When Cl₆Cs₂Ru [Fm-3m] is calculated with r2SCAN+rVV10 and HSE06, the low-frequency dielectric constant is 5.1.